First-principles data

Formula & Symmetry & Case & Functional & Remark & Result \\
\hline
Nb$_{6}$WPd (100) surface & I4/mmm & 9.2 Å thick film & MACE-MPA-0 (machine-learned potential) & - & surface energy per unit area 2.09 J m⁻² \\
YZr$_{11}$ & P6/mmm & dysprosium-on-yttrium substitution, substituted fraction x = 1/4 & PET-OMat-S (machine-learned potential) & - & energy of substitution 0.00 eV \\
La$_{6}$IrCoPt$_{2}$ & R3 & neutral platinum self-interstitial, relative to the pure elements, supercell of 30 atoms & AM05 & doubtful: it includes the strain energy of another functional's geometry & E$_{f}$ -1.81 eV \\
Au$_{6}$AgIn$_{2}$ (100) surface & P4$_{2}$/mnm & 8.9 Å thick film & r²SCAN & - & DOS near E$_{F}$ (about ±0.2 eV) 0.324 states/eV per atom \\
ZrCoCu$_{2}$ & I4/mmm & - & LDA & doubtful: it includes the strain energy of another functional's geometry & enthalpy of formation -0.21 eV per atom \\
HgZn$_{2}$S$_{3}$ (110) surface & P2$_{1}$ & 7.6 Å thick film & r2SCAN+D3(BJ) & - & ionisation energy 6.25 eV \\
Ta3Al2C & P4132 & (001) surface, 3.5 Å film & HISS & - & work function Φ 4.10 eV \\
Rh$_{3}$Pt & P6$_{3}$/mmc & - & PBEsol+DMFT & - & largest long-lived d-shell local moment in the paramagnetic state 0.207 Bohr magnetons; max. instantaneous d moment 1.328 Bohr magnetons; m*/m$_{band}$ 1.232 \\
ReFeP (010) surface & Pnma & 5.6 Å thick film & LDA & - & work function Φ 4.94 eV \\
SrV2O6 & C2/m & - & HSE & - & theoretical direct gap E$_{g}$,dir 4.153 eV; hole eff. mass (directional harmonic avg.) 1.614 mₑ \\
TaW$_{2}$Mo (110) surface & Fm$\bar{3}$m & 9.0 Å thick film & r²SCAN & doubtful & DOS near E$_{F}$ (about ±0.2 eV) 0.642 states/eV per atom \\
ordered PbS$_{0.375}$Se$_{0.5}$Te$_{0.125}$ & P4/mmm & bromine-on-selenium substitution (site 2 of 2), substituted fraction x = 1/8 & r²SCAN & doubtful & energy of substitution 0.32 eV \\
CoPTe (100) surface & Pmn2$_{1}$ & 7.2 Å thick film & GGA-PBEsol & - & surface energy per unit area 1.19 J m⁻² \\
Hf$_{4}$CoAg (110) surface & P4/mmm & 6.7 Å thick film & GGA-PBEsol & - & mean nearest-neighbour distance 2.736 Å; extent of the slab's atomic coordinates along the surface normal 4.325 Å; smallest interatomic separation 2.559 Å \\
orthorhombic calcium titanate (001) surface & Pnma & 10.7 Å thick film & r²SCAN & - & surface energy per unit area 1.16 J m⁻² \\
TaRhNi4 & F-43m & - & r²SCAN & - & unit-cell parameter a 6.587 Å \\
In$_{2}$Te (001) surface & C2/m & 6.2 Å thick film & HSE & - & work function Φ 3.56 eV \\
AgAuSn & F$\bar{4}$3m & - & HSE & - & DOS near E$_{F}$ (about ±0.2 eV) 0.327 states/eV per atom; avg. Fermi velocity v$_{F}$ 12.74 10⁵ m/s \\
Ti$_{4}$NiGe$_{3}$ & I4/mcm & - & PET-OMat-S (machine-learned potential) & - & enthalpy of formation -0.63 eV per atom \\
K$_{2}$MgH$_{3}$F (100) surface & Immm & 9.9 Å thick film & PET-MAD-S 1.6 (machine-learned potential) & - & surface energy per unit area 0.43 J m⁻² \\
BaMgS$_{2}$ & Pmmn & - & PET-OMat-S (machine-learned potential) & - & K$_{0}$ 49 GPa \\
Ca$_{2}$Zn$_{4}$AlGe$_{3}$ & P$\bar{4}$m2 & - & LDA & - & DOS near E$_{F}$ (about ±0.4 eV) 0.203 states/eV per atom \\
HfZrTiIn & Pmmm & - & r²SCAN & - & cell volume per atom 20.6 Å³/atom \\
TaFeRhZn & F$\bar{4}$3m & - & r²SCAN & - & unit-cell parameter a 6.020 Å; density 12.33 g/cm³; mean nearest-neighbour distance 2.607 Å; smallest interatomic separation 2.607 Å \\